Computed values

- tetragonal Cu$_{2}$Mg$_{3}$Rh (space group P4/mmm, #123): GGA-PBEsol energy of formation -0.2 eV per atom
- Ca3Mn2O5 (space group Immm): rVV10 (remark: doubtful: it includes the strain energy of another functional's geometry) energy of formation -2.6 eV per atom
- tetragonal Ag$_{2}$MnPbTe$_{4}$ (space group I$\bar{4}$2m, #121): DFT-LDA (remark: doubtful: it includes the strain energy of another functional's geometry) energy of formation 0.1 eV per atom
- tetragonal AlHO$_{3}$Sr$_{2}$ (space group I4mm, #107): r2SCAN+rVV10 energy of formation -2.7 eV per atom
- rhombohedral MgPbSeTe (space group R3m, #160): r2SCAN meta-GGA energy of formation -0.9 eV per atom
- orthorhombic InLiNbTe$_{4}$Tl (space group I222, #23): LAK (remark: doubtful: it includes the strain energy of another functional's geometry) energy of formation -0.5 eV per atom
- monoclinic La$_{2}$N$_{3}$OY$_{2}$ (space group Pm, #6): r2SCAN meta-GGA energy of formation -2.1 eV per atom
- MgNaAgSnS4 (space group I-4): r2SCAN meta-GGA energy of formation -0.9 eV per atom
- Cu2InBTe2Se2 (space group P1): GGA-PBEsol energy of formation -0.1 eV per atom
- tetragonal B$_{2}$CTe (space group I$\bar{4}$2d, #122): RPA@r2SCAN energy of formation 0.4 eV per atom
- SrZnInSi2 (space group Imm2): HSE06 hybrid DFT energy of formation -0.1 eV per atom
- tetragonal Al$_{2}$CO (space group P$\bar{4}$m2, #115): HSE06 hybrid DFT (remark: doubtful: it includes the strain energy of another functional's geometry) energy of formation -1.4 eV per atom
- ScAl3AsS3 (space group Immm): DFT-LDA energy of formation -0.9 eV per atom
- cubic CoGaGeRu (space group F$\bar{4}$3m, #216): r2SCAN meta-GGA energy of formation -0.1 eV per atom
- monoclinic Cu$_{2}$MgSe$_{2}$SiTe$_{2}$ (space group C2, #5): PET-OMat-S (machine-learned potential) energy of formation -0.4 eV per atom
- rhombohedral AgBr$_{3}$Mg (space group R$\bar{3}$, #148): PBEsol+D3(BJ) (remark: doubtful: it includes the strain energy of another functional's geometry) energy of formation -1.2 eV per atom